First-principles data

Formula & Symmetry & Case & Method & Result \\
\hline
CsPdBr3 & C2/m & (010) surface, 16.1 Å film & mBEEF & ionization potential (IP) 6.68 eV \\
Hf4C3N(1 1 0) & P4/mmm & 6.9 Å slab & SOGGA & mean density of states in a window of roughly ±0.2 eV centred on E_F 0.184 states/eV per atom \\
AuCu & P-3m1 & Ag_Cu defect, substitution level 1/18 & PBEsol & energy of substitution -0.08 eV \\
Sr2TiAlO6 & Fm-3m & neutral Sr vacancy, 40-atom cell, from the pure elements & MACE-MPA-0 (machine-learned potential) & defect formation enthalpy ΔH_f 8.05 eV \\